Simulation summary

Zr3Ti6CN2 in C2/m by HSE06 -> lowest optical phonon frequency at Γ (imaginary shown as negative) 122.5 cm^-1
NiLaSi₂ in R-3m, No. 166 by PBEsol -> lowest optical phonon frequency at Γ (imaginary shown as negative) 143.1 cm^-1, 300 K lattice-scattering resistivity in the basal plane 15.81 μΩ cm, phonon-limited resistivity along the c axis at 300 K 24.60 μΩ cm, λ_e-ph 0.277, conduction-electron mean free path at 300 K 9.007 nm
Zn₄SSeTe₂ in Cm, No. 8, uniaxial strain ∥ [010]: -1.5% by r²SCAN -> lowest optical phonon frequency at Γ (imaginary shown as negative) 49.93 cm^-1
tetragonal yttrium dicarbide in I4/mmm, No. 139, uniaxial strain ∥ [110]: +2% by r²SCAN -> lowest optical phonon frequency at Γ (imaginary shown as negative) 291.8 cm^-1
PbAt₂ in P6₃mc, No. 186, uniaxial strain ∥ [11-20]: -1.2% by rVV10 (remark: doubtful: the cell may not be fully relaxed) -> lowest optical phonon frequency at Γ (imaginary shown as negative) 14.91 cm^-1
AlGa₂ScN₄ in P-4m2, No. 115 by MACE-MPA-0 (machine-learned potential) -> lowest optical phonon frequency at Γ (imaginary shown as negative) 123.1 cm^-1
In₃Ni₃Rh₃ScY₂ in Imm2, No. 44, biaxially strained by +1% in the (010) plane by PET-OMAD-S (machine-learned potential) -> lowest optical phonon frequency at Γ (imaginary shown as negative) 56.37 cm^-1
GaBiAg₂S₄ in I-4, No. 82 by HSE06 -> lowest optical phonon frequency at Γ (imaginary shown as negative) 29.17 cm^-1
SrLa2Ag in P4mm by SG4 -> lowest optical phonon frequency at Γ (imaginary shown as negative) 55.03 cm^-1
PbSn₂Si in P-6m2, No. 187 by HSE12s -> lowest optical phonon frequency at Γ (imaginary shown as negative) 23.21 cm^-1
MgHfAu2 in Fm-3m, on the lattice of MgHfPd2 by optB88-vdW -> lowest optical phonon frequency at Γ (imaginary shown as negative) 97.11 cm^-1
SnPb₃S₄ in Amm2, No. 38 by r2SCAN+rVV10 -> lowest optical phonon frequency at Γ (imaginary shown as negative) -50.44 cm^-1
MgPb₃Se₂Te₂ in R3m, No. 160 by PBEsol -> lowest optical phonon frequency at Γ (imaginary shown as negative) 39.37 cm^-1, directionally averaged lattice thermal conductivity κ_L at 300 K 0.847 W m-1 K-1, c-axis lattice thermal conductivity at 300 K 0.936 W m-1 K-1, average κ_L at 300 K (isotopically pure) 0.848 W m-1 K-1
LaSr₂Ba in P4/mmm, No. 123 by BLYP (remark: doubtful: it relaxed to a cell whose proportions differ from the given one's by over 8%) -> lowest optical phonon frequency at Γ (imaginary shown as negative) 51.27 cm^-1
L12-ordered Pt₃Co, +3% (001) biaxial strain, out-of-plane dimension fixed by r²SCAN -> lowest optical phonon frequency at Γ (imaginary shown as negative) 92.83 cm^-1
AlInSc₂N₄ in Pm, No. 6, uniaxial strain ∥ [010]: +1% by r²SCAN -> lowest optical phonon frequency at Γ (imaginary shown as negative) 120.6 cm^-1, average electronic part of the relative permittivity 5.900, n_avg (long-wavelength limit, mean over directions) 2.429
Ti₂NAs in P6₃/mmc, No. 194 by PET-OMat-S (machine-learned potential) -> lowest optical phonon frequency at Γ (imaginary shown as negative) 121.8 cm^-1
hexagonal cadmium(II) sulfide, +0.75% shear deformation between [0001] and [1-100] by Stillinger-Weber (force field) -> lowest optical phonon frequency at Γ (imaginary shown as negative) 96.46 cm^-1
BSeF in Amm2, No. 38 by HSE06+D3 -> lowest optical phonon frequency at Γ (imaginary shown as negative) 61.11 cm^-1
Ag₄Rb₃KSe₄ in I4mm, No. 107, +5.4% shear deformation between [001] and [110] by PBEsol -> lowest optical phonon frequency at Γ (imaginary shown as negative) 30.40 cm^-1
Ag2Cu3Zn in P4/mmm by PBEsol -> lowest optical phonon frequency at Γ (imaginary shown as negative) 80.09 cm^-1
SnZrSi₂CGe₃ in Cm, No. 8 by r²SCAN -> lowest optical phonon frequency at Γ (imaginary shown as negative) 53.37 cm^-1
L12 Pd₃Ti by PET-OMat-S (machine-learned potential) -> lowest optical phonon frequency at Γ (imaginary shown as negative) 127.0 cm^-1
AlScY₂N₄ in Pmmm, No. 47 by PET-MAD-S 1.6 (machine-learned potential) -> lowest optical phonon frequency at Γ (imaginary shown as negative) -311.2 cm^-1
GaCo₂Ge in Fm-3m, No. 225, biaxially strained by +4.5% in the (001) plane by LDA -> lowest optical phonon frequency at Γ (imaginary shown as negative) 113.1 cm^-1
Mn₂SrP₂ in P-3m1, No. 164 by PBEsol -> lowest optical phonon frequency at Γ (imaginary shown as negative) 139.8 cm^-1
SnInRu₂ in P4/mmm, No. 123 by PET-OMAD-S (machine-learned potential) -> lowest optical phonon frequency at Γ (imaginary shown as negative) 110.5 cm^-1
scandium monogermanide in Cmcm, No. 63, +1.6% (001) biaxial strain, out-of-plane dimension fixed by HSE06 -> lowest optical phonon frequency at Γ (imaginary shown as negative) 109.6 cm^-1
H2HgNCl in Pmma, -0.5% uniaxial strain along [010] by MACE-MPA-0+D3(BJ) (machine-learned potential) -> lowest optical phonon frequency at Γ (imaginary shown as negative) 39.93 cm^-1
Mn2AlPb in I4mm by r²SCAN (remark: doubtful: differences from other cells or methods may come from unequal k-meshes, smearings or other settings) -> lowest optical phonon frequency at Γ (imaginary shown as negative) 63.79 cm^-1
Nb₇Ta₂ in C2/m, No. 12, biaxially strained by -1% in the (100) plane by r²SCAN -> lowest optical phonon frequency at Γ (imaginary shown as negative) 81.63 cm^-1
HgSbP in Cm, +1.6% uniaxial strain along [010] by r2SCAN+D3(BJ) -> lowest optical phonon frequency at Γ (imaginary shown as negative) 26.57 cm^-1